First-principles data

Crystal	Case	Functional	Remark	log10 of the high-pressure-limit rate constant (cm³ molecule⁻¹ s⁻¹) at 100 °C	log10 of the high-pressure-limit rate constant (cm³ molecule⁻¹ s⁻¹) at 200 °C	log10 of the high-pressure-limit rate constant (cm³ molecule⁻¹ s⁻¹) at 300 °C	log10 of the high-pressure-limit rate constant (cm³ molecule⁻¹ s⁻¹) at 400 °C
gas-phase reaction MoOCl4 + HOSiH2OSiH2OH → Mo(OSiH2OSiH2OH)(OH)Cl4	second reactant: a molecular model of a pair of neighbouring silanols; surface modeled: silica	transition-state theory with Eckart tunneling on r2SCAN-D4//ωB97X-D3(BJ) (ωB97X-V for some structures)	not checked against measurements; a proton relay through the neighboring OH wasn't searched, and can be far lower	-25.0	-23.2	-21.9	-21.0
oxidative addition Pt(CH2CHCH2)2(g) + Si2H6(g) → Pt(CH2CHCH2)2(SiH3)2(g)	-	transition-state theory with Eckart tunneling on r2SCAN-D4//ωB97X-D3(BJ)	the same calculation in ωB97M-V missed its lab check on rates; may be far slower at low pressure	-20.4	-19.2	-18.4	-17.8
gas-phase ligand exchange Ti(N(CH3)2)4 + SiH2Cl2 → Ti(N(CH3)2)3Cl + SiH2ClN(CH3)2	-	transition-state theory with Eckart tunneling on r2SCAN-D4//ωB97X-D3(BJ)	not checked against measurements; overstated, as the saddle lies below the reactants	-18.6	-18.2	-17.9	-17.7
oxidative addition IrCl(CO)3(g) + SiH4(g) → IrH(SiH3)Cl(CO)3(g)	-	transition-state theory with Eckart tunneling on ωB97M-V//ωB97X-D3(BJ)	this method missed its lab check on rates; may be far slower at low pressure	-15.3	-14.8	-14.4	-14.2
gas-phase silylation IrCp(CO)2 + SiH4 → Ir(SiH3)(CO)2 + CpH	-	transition-state theory with Eckart tunneling on PBE0-D3(BJ)//ωB97X-D3(BJ)	not checked against measurements; a lower saddle may exist	-29.0	-25.8	-23.6	-22.0
ligand-exchange pathway from GeCl4 + AlI3 to GeCl3I + AlClI2 in the gas phase	-	transition-state theory with Eckart tunneling on CCSD(T)//ωB97X-D3(BJ)	not checked against measurements; its basis overbinds saddles with such heavy atoms, so the barrier is probably too low	-21.3	-20.0	-19.1	-18.5
ligand-exchange pathway from AlH(CH3)2 + SiH2Cl2 to Al(CH3)2Cl + SiH3Cl in the gas phase	-	transition-state theory with Eckart tunneling on r2SCAN-D4//ωB97X-D3(BJ)	not checked against measurements; overstated, as the saddle lies below the reactants	-12.7	-13.1	-13.4	-13.5
gas-phase conversion of MoO2Br2 to MoO2(SiH3)Br via silylation by SiH4 with release of HBr	-	transition-state theory with Eckart tunneling on r2SCAN-D4//ωB97X-D3(BJ)	not checked against measurements	-34.8	-30.0	-26.9	-24.7
the gas-phase ligand exchange TiI4 + Al(C2H5)3 → Ti(C2H5)I3 + Al(C2H5)2I	-	transition-state theory with Eckart tunneling on r2SCAN-D4//ωB97X-D3(BJ)	not checked against measurements; overstated, as the saddle lies below the reactants	-18.1	-17.6	-17.2	-16.9
the gas-phase reaction Si(CH3)2(N(CH3)2)2 + C6H5OH → Si(CH3)2(OC6H5)(N(CH3)2) + HN(CH3)2	second reactant: a molecular model of a phenolic hydroxyl; surface modeled: an oxidised carbon mask, or a resist	transition-state theory with Eckart tunneling on ωB97M-V//ωB97X-D3(BJ)	not checked against measurements; part of the path wasn't followed, so the barrier may be higher	-23.5	-22.0	-21.1	-20.4
gas-phase silylation Ir(acac)(cod) + Si2H6 → Ir(SiH3)(cod) + SiH3OC(CH3)(CHC(CH3)(O))	acac: acetylacetonate, cod: 1,5-cyclooctadiene	transition-state theory with Eckart tunneling on PBE0-D3(BJ)//ωB97X-D3(BJ)	not checked against measurements; a far lower saddle may exist	-24.8	-21.2	-19.6	-18.9
gas-phase reaction HfI4 + cyclo[CH2SiH2CH2SiH2] → Hf(CH2SiH2CH2SiH2I)I3	second reactant: a molecular model of a carbosilane ring of two Si; surface modeled: a low-k organosilicate	transition-state theory with Eckart tunneling on ωB97M-V//ωB97X-D3(BJ)	not checked against measurements; another of the model's groups binds in the highest saddle, which may lie too low	-28.4	-25.6	-23.7	-22.4